DFT-HSE06 predicts that LaTlO3 (P63/mmc) has an elastic Debye temperature θ_D of 313.9 K.